Simulation summary

freestanding (100)-oriented ZrO2 thin film 2 cation layers thick, cut from the ferroelectric orthorhombic Pca2_1 phase, polar axis c, with 2 × (O replaced by 2 F) on each face per 26 Å² cell | r2SCAN+rVV10 (remark: not checked against measurements) | spacing between cation layers 1 and 2 (counted from the surface, mean of both faces): 2.682 Å
a free-standing (011) film of 8 cation layers cut from monoclinic (P21/c) Hf0.5Zr0.5O2, Hf and Zr in alternate planes, at +3% biaxial strain, bare | r2SCAN+rVV10 (remark: not checked against measurements) | spacing between cation layers 1 and 2 (counted from the face with the higher vacuum level): 1.159 Å | spacing between cation layers 2 and 3 (counted from the face with the higher vacuum level): 2.291 Å | spacing between cation layers 3 and 4 (counted from the face with the higher vacuum level): 1.401 Å | spacing between cation layers 4 and 5 (counted from the face with the higher vacuum level): 2.180 Å | spacing between cation layers 5 and 6 (counted from the face with the higher vacuum level): 1.402 Å | spacing between cation layers 6 and 7 (counted from the face with the higher vacuum level): 2.304 Å
freestanding HfO2 membrane with (011) faces and 8 cation layers, derived from the monoclinic P21/c polymorph, with 2 H2O taken up on each face per 37 Å² cell | r2SCAN+rVV10 (remark: not checked against measurements) | spacing between cation layers 1 and 2 (counted from the surface, mean of both faces): 1.538 Å | spacing between cation layers 2 and 3 (counted from the surface, mean of both faces): 2.121 Å | spacing between cation layers 3 and 4 (counted from the surface, mean of both faces): 1.546 Å | spacing between cation layers 4 and 5 (counted from the surface, mean of both faces): 2.137 Å